Calculated properties

When W$_3$Ta$_4$ [P6/mmm, #191] is calculated with HSE06 (remark: doubtful: it includes the strain energy of another functional's geometry), the E$_{form}$ is 0.0 eV atom⁻¹.
When IrLaSiO [P4/nmm, #129] is calculated with MACE-MPA-0 (machine-learned potential), the E$_{form}$ is -1.9 eV atom⁻¹.
When Pd$_2$Ge [I4/mmm, #139] is calculated with vdW-DF-cx, the E$_{form}$ is -0.4 eV atom⁻¹.
When YCu5As [P4/mmm] is calculated with r2SCAN, the E$_{form}$ is 0.1 eV atom⁻¹.
When NbLaCa$_2$O$_6$ [R3, #146] is calculated with MACE-MPA-0 (machine-learned potential), the E$_{form}$ is -3.2 eV atom⁻¹.
We ran MS0 on Tl2SnPbBr6 [R3] (remark: doubtful: it includes the strain energy of another functional's geometry) and found that its E$_{form}$ is -0.9 eV atom⁻¹.
When InMgSrBa [F$\bar{4}$3m, #216] is calculated with r2SCAN, the E$_{form}$ is -0.3 eV atom⁻¹.
We ran r2SCAN on Pb3GeO8 [R-3] and found that its E$_{form}$ is -1.1 eV atom⁻¹.